{"formula": "HfNiRhZn", "sg": "I4̄m2", "xc": "r²SCAN", "interband ε2 (3 eV)": 17, "interband ε2 (5 eV)": 12}